DFT results

Within r²SCAN, a Re dopant on a Mn site (Re_Mn) in MnMoV2 (space group P4/mmm) (1 out of 8) is found to have a substitution energy E_sub of -0.89 eV.
A Ru dopant on a Co site (Ru_Co) (next to 10 Co and 2 Cu) in CuCo6 (space group C2/m) (1 out of 30) was studied in r²SCAN, where its substitution energy E_sub equals 0.48 eV.
A Ni dopant on an Au site (Ni_Au) in Cu3Au2 (space group P4/m) (1 out of 12) was studied in MACE-MPA-0 (machine-learned potential), where its substitution energy E_sub equals 0.30 eV.
Within HSE06, an As dopant on a Mo site (As_Mo) in scheelite-type MoSrO4 (space group I4_1/a) (1 out of 4) (remark: doubtful: it includes the strain energy of another functional's geometry) is found to have a substitution energy E_sub of 5.42 eV.
Within r2SCAN+SOC, a Ge dopant on an As site (Ge_As) in BiTl2AsTe4 (space group P2/m) (1 out of 4) (remark: doubtful: it includes the strain energy of another functional's geometry) is found to have a substitution energy E_sub of -0.06 eV.
Within LDA, a Sc dopant on a Ca site (Sc_Ca) (next to 4 As and 6 Pt) in PtCaAs (space group Pmc2_1) (1 out of 8) (remark: doubtful: it includes the strain energy of another functional's geometry) is found to have a substitution energy E_sub of 0.07 eV.
Fe substituting for Co in NbRuCoAg (space group Pmmm) (1 in 8) was studied in MACE-MPA-0 (machine-learned potential) (remark: doubtful: it relaxed to a cell whose proportions differ from the given one's by over 8%), where its substitution energy E_sub equals 0.15 eV.
A Hf dopant on a Ta site (Hf_Ta) (site 2 of 2) in TiTa4C5 (space group R-3m) (1 out of 16) was studied in PET-OMAD-S (machine-learned potential), where its substitution energy E_sub equals -0.88 eV.
A W dopant on a Zr site (W_Zr) (8-fold site) in MnZr5Sb3 (space group P6_3/mcm) (1 out of 20) was studied in r2SCAN+rVV10, where its substitution energy E_sub equals 2.71 eV.
A Bi dopant on a Hf site (Bi_Hf) (site 2 of 2) in SnHfO4 (space group Pmmm) (1 out of 4) was studied in PBEsol, where its substitution energy E_sub equals 8.21 eV.
Within LDA, a Ge dopant on an Al site (Ge_Al) (4-fold site) in Al2Ca2O5 (space group Ima2) (1 out of 8) (remark: doubtful: it includes the strain energy of another functional's geometry) is found to have a substitution energy E_sub of 5.15 eV.
A Pb dopant on a Mg site (Pb_Mg) (4-fold site) in Mg9Si5 (space group P6_3/m) (1 out of 18) was studied in LDA (remark: doubtful: it includes the strain energy of another functional's geometry), where its substitution energy E_sub equals 1.35 eV.
Within TM, an Au dopant on a Pt site (Au_Pt) in Pt2IrTi (space group P4/mmm) (1 out of 16) (remark: doubtful: it includes the strain energy of another functional's geometry) is found to have a substitution energy E_sub of 1.05 eV.
Within rev-vdW-DF2, a Bi dopant on a Sb site (Bi_Sb) in ordered CaAuP0.5Sb0.5 (space group P3m1) (1 out of 9) (remark: doubtful: it includes the strain energy of another functional's geometry) is found to have a substitution energy E_sub of 0.66 eV.
A Ge dopant on an In site (Ge_In) (6-fold site) in In3S4 (space group I4_1/amd) (1 out of 12) was studied in PET-OMat-S (machine-learned potential), where its substitution energy E_sub equals 0.49 eV.
Within rev-vdW-DF2, Ga substituting for Au in AuAg2 (space group Fddd) (1 in 8) (remark: doubtful: it includes the strain energy of another functional's geometry) is found to have a substitution energy E_sub of -0.09 eV.
Within MACE-MPA-0 (machine-learned potential), Re substituting for Nb in InNbO4 (space group P2/c) (1 in 4) is found to have a substitution energy E_sub of 4.24 eV.
Within r2SCAN+SOC, a Ge dopant on a C site (Ge_C) in InTi4SiC2 (space group P-6m2) (1 out of 8) (remark: doubtful: it includes the strain energy of another functional's geometry) is found to have a substitution energy E_sub of 3.86 eV.
Within PBEsol, Mo substituting for Nb in A15 Nb3Sn (space group Pm-3n) (1 in 24) is found to have a substitution energy E_sub of 0.08 eV.
A C dopant on a Ge site (C_Ge) (site 1 of 11) in ordered Ge0.6875Si0.3125 (space group P1) (1 out of 44) was studied in LDA (remark: doubtful: it includes the strain energy of another functional's geometry), where its substitution energy E_sub equals 2.04 eV.
Within r2SCAN+D3(BJ), a Pb dopant on a Bi site (Pb_Bi) (site 1 of 2) in BiS2 (space group C2/m) (1 out of 12) (remark: doubtful) is found to have a substitution energy E_sub of 0.29 eV.
A Si dopant on a B site (Si_B) in GaBNP (space group Pmc2_1) (1 out of 8) was studied in r²SCAN, where its substitution energy E_sub equals 0.60 eV.
A Ta dopant on a Nb site (Ta_Nb) (site 3 of 7) in Nb13Ti3 (space group Amm2) (1 out of 26) was studied in HSE06 (remark: doubtful: the cells may differ in a second way, such as a distortion that only some of them made, so their differences needn't come from the stated change), where its substitution energy E_sub equals -0.10 eV.
An Ag dopant on an Ir site (Ag_Ir) (site 2 of 3) in Ir5V3 (space group Amm2) (1 out of 20) was studied in r²SCAN, where its substitution energy E_sub equals 1.98 eV.
Within PET-OMat-S (machine-learned potential), Mg substituting for Zn (12-fold site) in YPd4Zn8 (space group C2/m) (1 in 16) is found to have a substitution energy E_sub of -0.08 eV.
Within LDA, a Sn dopant on an In site (Sn_In) in In2SrP2 (space group R-3m) (1 out of 14) (remark: doubtful: it includes the strain energy of another functional's geometry) is found to have a substitution energy E_sub of 0.89 eV.
Within r²SCAN, a B dopant on a Ge site (B_Ge) in lithium niobate-type ZnGeO3 (1 out of 8) is found to have a substitution energy E_sub of 0.94 eV.
An Al dopant on a Ge site (Al_Ge) in Rh5Mg2B2Ge (space group P4/mbm) (1 out of 4) was studied in HSE06, where its substitution energy E_sub equals -0.85 eV.
Within PBEsol, a vanadium dopant on a Mo site (14-fold site) in Mo3Ta2 (space group I4/mmm) (1 out of 15) is found to have a substitution energy E_sub of 0.20 eV.
Within HSE06, a Zn dopant on an In site (Zn_In) in InNaRb2I4 (space group P2/m) (1 out of 4) is found to have a substitution energy E_sub of 1.37 eV.
Within r²SCAN, a vanadium dopant on a Sn site in Sn2Ir (space group Fm-3m) (1 out of 16) (remark: doubtful) is found to have a substitution energy E_sub of -0.20 eV.
Within rVV10, Sb substituting for Se (next to 3 Mo) in NbMo3S4Se4 (space group Pmm2) (1 in 8) is found to have a substitution energy E_sub of 1.74 eV.